Computed values

Q: What does DFT-LDA give for a neutral native W interstitial (W_i) in W2InCuO8 in P2, monoclinic (24 atoms/cell) (remark: doubtful: the moment doesn't fit the electron count, so bands are partly filled on this k-mesh)?
A: The calculated occupied-unoccupied gap is 0.000 eV.

Q: What does r2SCAN meta-GGA give for a neutral native In interstitial (In_i) in ordered In0.6Al0.4N in Imm2, orthorhombic (supercell size: 30 atoms, reference: pure elements)?
A: The defect formation energy is 7.83 eV.

Task: estimate the r2SCAN+rVV10 result for the neutral Mn vacancy (V_Mn) in Mn2RaO3 in C2/m, monoclinic (36 atoms/cell).
Answer: net spin magnetic moment per cell 3 Bohr magnetons and maximum site-projected spin moment 4.168 Bohr magnetons

Task: estimate the SevenNet-0+D3(BJ) (machine-learned potential) result for Sr4SiGeO8 in Pc, monoclinic.
Answer: ΔE_f -2.92 eV per atom

Q: What does HSE06 hybrid DFT give for the (10-10) surface plane of CdCa2O3 in P-3m1, trigonal (8.8 Å slab)?
A: The γ_surf is 1.86 J/m2.

Q: What does r2SCAN meta-GGA give for a neutral Al-on-Ni antisite in Zr2NiAu3Al2 in P3m1 (32-atom cell)?
A: The average outward displacement of the defect's nearest neighbors is 0.064 angstrom and the maximum displacement of a host atom from its unrelaxed position is 0.242 angstrom.

Task: estimate the PBE0 result for InAlGa8As2P8 in C2, monoclinic (remark: doubtful: it includes the strain energy of another functional's geometry).
Answer: Ga4AlAsP4–Ga4InAsP4 mixing energy (Imm2 endmembers as reference) -0.661 meV atom⁻¹

Q: What does r2SCAN meta-GGA give for substitutional Nb on the Zr site (Nb_Zr) in ordered Hf0.5Zr0.5Ag in P4mm, tetragonal (25% Nb substitution)?
A: The unit-cell edge length a is 3.434 angstrom, the cell parameter along the c axis is 6.565 angstrom, the avg. dopant–NN distance (14 neighbors) is 3.142 angstrom and the relative change in volume per atom is -1.550 %.

Task: estimate the HSE06 hybrid DFT result for the (11-20) surface of Ba2PtAl2 in R-3m (6.4 Å film).
Answer: E_vac − E_F 2.59 eV

Q: What does GAM give for a neutral Ge-on-Si antisite (Ge_Si) (site 3 of 4) in Si2CGe in Pmc2_1, orthorhombic (32 atoms/cell)?
A: The density of electronic states g(E) within roughly 0.4 eV on either side of the Fermi level is 0.067 states/eV per atom.

Task: estimate the HSE06 hybrid DFT result for AuHgNi10 in C2/m, monoclinic (remark: doubtful: the cell isn't fully relaxed).
Answer: density of electronic states g(E) within roughly 0.4 eV on either side of the Fermi level 0.315 states/eV per atom, spin polarisation of the electronic states near the Fermi level -27.23 %, maximum site-projected spin moment 1.011 Bohr magnetons and Ni5Au–Ni5Hg mixing energy (Cmmm endmembers as reference) -2.719 meV atom⁻¹

Q: What does r2SCAN meta-GGA give for the (010) surface plane of ordered In0.25Al0.75P in Cm, monoclinic (7.9 Å slab)?
A: The ionization potential (IP) is 5.93 eV.

Task: estimate the r2SCAN+SOC result for the (10-11) surface of RhPt3Pd3 in R-3 (11.4 Å film) (remark: doubtful: it includes the strain energy of another functional's geometry).
Answer: γ_surf 2.25 J/m2

Task: estimate the r2SCAN+rVV10 result for the neutral Se vacancy (V_Se) (site 3 of 3) in ordered PtSe1.5Te0.5 in P2/m, monoclinic (24 atoms/cell).
Answer: density of electronic states g(E) within roughly 0.4 eV on either side of the Fermi level 0.305 states/eV per atom

Q: What does r2SCAN+rVV10 give for substitutional Te on the As site (Te_As) (site 1 of 3) in Al6PAs5 in C222, orthorhombic (site fraction 1/10)?
A: The substitutional energy is 1.41 eV.

Q: What does DFT (PBEsol) give for Zn2CdSe2Te in P3m1, trigonal?
A: The bulk modulus K is 54 GPa.

Task: estimate the r2SCAN meta-GGA result for the neutral Nb vacancy (V_Nb) in Ga2NbMg in P4/mmm, tetragonal (32 atoms/cell).
Answer: density of electronic states g(E) within roughly 0.4 eV on either side of the Fermi level 0.353 states/eV per atom

Q: What does HSE06 hybrid DFT give for the (100) surface of K3VO4 in I-42m (8.3 Å film)?
A: The ionization potential (IP) is 5.88 eV.

Task: estimate the DFT (PBEsol) result for Os2W3MoTe8 in P1, triclinic (remark: doubtful: the gap is so narrow that the bands may be inverted).
Answer: directional harmonic mean hole mass ⟨1/m_h*⟩⁻¹ 0.585 m_e

Q: What does DFT-LDA give for the (11-20) surface plane of Ti2MgC in R3m, rhombohedral (7.7 Å slab)?
A: The calculated VBM–CBM gap is 0.00 eV.

Task: estimate the DFT (PBEsol) result for a neutral Mg-on-Ga antisite in MgLaGa2Al in I-4m2 (25-atom cell).
Answer: density of electronic states g(E) within roughly 0.4 eV on either side of the Fermi level 0.404 states/eV per atom

Task: estimate the r2SCAN meta-GGA result for substitutional Sc on the Fe site (Sc_Fe) (next to 8 Fe) in D03 GaFe3 in Fm-3m, cubic (site fraction 1/24).
Answer: substitutional energy 0.49 eV

Task: estimate the AM05 result for AlGa3Ag4Ba2 in C222, orthorhombic.
Answer: density of electronic states g(E) within roughly 0.4 eV on either side of the Fermi level 0.589 states/eV per atom

Task: estimate the r2SCAN+D3(BJ)-ATM result for the neutral Sb vacancy (V_Sb) (next to 4 Ga) in ordered Ga0.4Al0.6Sb in I-4m2, tetragonal (30 atoms/cell).
Answer: calculated occupied-unoccupied gap 0.000 eV